Computed values

Crystal & Theory & Result \\
\hline
B-type CoSi$_{2}$/Si (1/3 Al in plane 2, doping 3 × 10²⁰ cm⁻³) & LDA & work of separation 3.21 J/m²; Fermi level's depth in the slab's own bands 0.021 eV; log10 of the n-type contact resistivity -8.84 Ω cm²; log10 of the p-type contact resistivity -9.18 Ω cm² \\
TiN/HfO$_{2}$ (2.9 nm)/SiO$_{2}$ (0.4 nm) with 1 Al and 1 Y in the cap plane and 1 Pd and 1 Ru in the contact plane & PBEsol rigid separation & work of separation 6.90 J/m² \\